| formula | symmetry | case | method | work function [eV] |
|---|---|---|---|---|
| (010) Hf₂ZrCoCu₂Al₃ surface | #38 | 22.3 Å film | DFT (PBEsol) | 3.62 |
| Ta₂NbAl₂ | - | (100)-cut slab, about 14 Å thick (on the ordered crystal's own axes), with In for the outermost Al | rMS-RPBEl | 4.23 |
| (110) ScTi₄Rh₅ surface | #123 | 8.4 Å film | HSE06 hybrid DFT | 4.22 |
| Sr₂MgAu | - | (110)-cut slab, about 8 Å thick (on the ordered crystal's own axes), with Cu for the outermost Au | DFT (PBEsol) | 2.65 |
| La₂YRhPd₂Sn₃ | - | (010)-cut slab, about 13 Å thick ({10-10} on the underlying hexagonal axes) | HSE06 hybrid DFT | 2.65 |
| (110) Y₃ScIr₄ surface | #123 | 11.6 Å film | r2SCAN meta-GGA | 3.72 |
| (100) LaNbPO surface | #129 | 8.0 Å film | DFT (PBEsol) | 3.51 |
| (100) Hf₃Si₂ surface | #127 | 7.0 Å film | DFT (PBEsol) | 3.89 |